First-principles data

| crystal | symmetry | case | functional | remark | result |
|---|---|---|---|---|---|
| TiMnO4 | P2/c | (001) slab, 9.7-Å-thick slab | PBEsol+U | not the ground state | maximum site-projected spin moment 3.004 μ_B |
| Hf2Ta2Se7Te | Pm | Cl_Se (site 5 of 7), 1-in-14 replacement | BEEF-vdW | - | density of states within about 0.4 eV of the Fermi energy 0.445 states/eV per atom |
| Zn4SSe2Te | R3m | (11-20) slab, 4.0-Å-thick slab | rev-vdW-DF2 | - | calculated band gap 2.39 eV |
| Ga2Sn2Bi | I4/mmm | neutral V_Bi, 25-atom simulation cell | r²SCAN | - | average outward breathing displacement of the defect's nearest neighbours 0.167 angstrom; largest atomic shift in the host crystal 0.387 angstrom |